First-principles data

When Sm2CuIn3 in P3m1 is calculated with r2SCAN, the formation energy from the elements is -0.57 eV atom⁻¹.

We ran r2SCAN+U on Li3Ni5O10 in P1 and found that its formation energy from the elements is -1.26 eV atom⁻¹.

When Au2SiTeS2 in Fmmm is calculated with r2SCAN+rVV10, the formation energy from the elements is -0.16 eV atom⁻¹.

When ZnAlAsS in R3m is calculated with HSE06, the formation energy from the elements is -0.79 eV atom⁻¹.